Simulation summary

Compound & Space group & System & Theory & Remark & Result \\
\hline
dissociation of adsorbed HCHO into adsorbed CH$_2$ and O on CO-precovered Mo(110) (12.5 CO per nm²) & - & periodic surface cell of 1.12 square nanometres & harmonic transition-state theory on RPBE//rev-vdW-DF2 & - & log10 of the reverse rate constant in s⁻¹ at 300 °C, per site at unit coverages -4.7 \\
adsorbate-free Au(111) surface & - & ordered monolayer of the amine C10H6F17N (R-NH2 → RNH2*, R = 1H,1H,2H,2H-perfluorodecyl), 1-molecule cell, 3.43 molecules/nm² & BEEF-vdW on rev-vdW-DF2 geometries & this kind of calculation missed its lab check; such changes were mostly too negative; without the herringbone reconstruction & work function change upon coating -0.85 eV \\
clean monoclinic ZrO$_2$($\bar{1}$11) slab & - & reacted CF2 (split into CF (on O and Zr) and F (on Zr)), adsorbed at an areal density of 0.75/nm² & r²SCAN on r²SCAN+rVV10 geometries & other products may be lower & ΔE$_{vac}$ relative to the adsorbate-free surface 0.35 eV \\
low-density amorphous form of SiO$_2$ & - & reaction Si-O + H2 → Si-H + H-O of one molecule with one Si-O bond, at one typical 1.61 Å bond of the attacked SiO4 unit, leaving O shared by 2 Si with a bond angle of 146°, transition-state values & r²SCAN+rVV10 & the glass is a bond-switching model; the attacked bond doesn't fully break & atoms-in-molecules (AIM) charge on the Si undergoing attack 3.20 e; partial charge (Bader) on the leaving O -1.54 e; net atomic charge of the molecule's attacking H from Bader analysis -0.60 e; Bader charge of the transferred hydrogen 0.57 e \\
boron arsenide (BAs) & F$\bar{4}$3m, cubic & substitutional O on the As site at the B-core 90° Shockley partial, Burgers vector 1/6⟨112⟩, line along ⟨110⟩, glide plane (111), core structure: glide set, with the double-period reconstruction, one defect per 13.5 Å of line & dielectric-dependent r²SCAN hybrid on r²SCAN geometries & the same calculation in r2SCAN missed its lab check in Si; includes the potential of a charged line, which depends on the cell; an electronic state is unsure & dislocation binding energy with the Fermi level at the middle of the band gap, positive if attractive, defect charge 0 in the bulk and +1 at the dislocation core 2.02 eV \\
zinc-blende gallium arsenide & F$\bar{4}$3m, cubic & $\mathrm{Be_{Ga}}$-$\mathrm{O_{As}}$ pair, charge 0, C3v symmetry, local vibrational mode: the 3rd highest of 3, shared by the defect's O and Be & r2SCAN meta-GGA & - & ν$_{harm}$(¹⁸O) − ν$_{harm}$(¹⁶O) for isotopic substitution of the defect O -2.3 cm-1 \\
a-SiOₓ (x = 1.5, Si$_{44}$O$_{66}$ model) & - & one NH3 molecule, at one cell's bottleneck, in a ring of 7 Si and 5 O atoms, centred 1.57 Å from the nearest atom of the undisturbed glass, closest contact H to O 1.80 Å, at the transition state & r²SCAN+rVV10 & the glass is a bond-switching model; for the intact gas, which may also react with the glass; a lower path may be missing & rigid-host harmonic ω$_{max}$ of the guest 3520 cm-1; harmonic vibrational frequency of the guest's 2nd highest mode with the glass atoms frozen 3490 cm-1; 3rd highest harmonic normal-mode frequency of the gas species with the glass network fixed 3410 cm-1; 4th highest guest harmonic frequency in the frozen-host approximation 1640 cm-1; 5th highest guest harmonic frequency in the frozen-host approximation 1620 cm-1; 6th highest guest harmonic frequency in the frozen-host approximation 1350 cm-1 \\
reaction TiCpCl3* + SiI3* → TiCpCl2* + SiClI3* on Si/Ti-terminated C54-TiSi2(131) (axes a < b < c) & - & - & RPBE//rev-vdW-DF2 & only an estimate, as no saddle converged; a reactant or product has no intact minimum & E$_a$ relative to separately adsorbed reactants 1.78 eV \\
I-terminated Si(100)-(2×1), one I per dimer atom & - & etch step F(g) → F (on its neighbour Si), with none of the surface's bonds parted (the first reaction of F• near the Si-Si dimer bond of (*Si)2(*SiI)SiI), in-plane supercell area: 1.18 nm2 & rev-vdW-DF2//r²SCAN+rVV10 & r2SCAN+rVV10 missed its lab check on barriers; a barrierless path may exist; a higher saddle may lie on the way; another bond may react more easily; includes the strain of a crowded layer; its electronic state is in doubt; semilocal DFT tends to lower or remove radicals' barriers; the etchant has already bound at the start; the path was followed in a higher electronic state; the saddle covers only part of the step; the saddle may be that of another motion & E$_a$,rev 0.33 eV \\
amorphous In-Ga-Zn oxide (In:Ga:Zn = 2:1:2) & - & In atom (bonded to 4 O; 3.83 Å from the defect) at an O vacancy holding one H (charge -1; as H on metal; the missing O was bonded to 1 In, 1 Ga and 1 Zn; nearest metals Ga at 1.8 Å, Zn at 1.9 Å, Zn at 2.5 Å, In at 2.7 Å and Ga at 3.6 Å) & LAK on r²SCAN geometries & such values missed their lab check, which had only other elements; a learned potential made the glass; it may ionize in a larger cell; metals trap two of the electrons, and in HSE06 such forms are almost never as stable as charge +1 & ¹¹⁵In C_Q 214 MHz \\
β-Ga2O3 & C2/m & Ca on Ga's site next to In on Ga's site, charge 0, spin 1/2, on the Ga site with 6 O at a mean 2.00 Å and the Ga site with 6 O at a mean 2.00 Å, about C1 symmetry, nucleus: Ca with 6 O at 2.14 to 2.32 Å, part of the defect, 2.32 Å from the atom with the most spin & PBEsol on HSE06 geometries & - & quadrupole coupling constant e²qQ/h of ⁴³Ca -3.49 MHz; spin-up minus spin-down electron count in the atom's Voronoi cell -0.003 electrons \\
Zr diffusion along the Ir(111)/O-terminated α-quartz SiO$_2$(0001) coincidence interface & - & 13:4 heterointerface supercell, azimuthal angle 13.9°, misfit strain of -0.4% and -0.4% accommodated in SiO$_2$ & RPBE & the same calculation in r2SCAN missed its lab check; an idealized interface & Zr–V pair migration energy along [$\bar{1}$01] (Ir sites) 2.94 eV; Zr–V pair migration energy along [1$\bar{2}$1] (Ir sites) 2.94 eV \\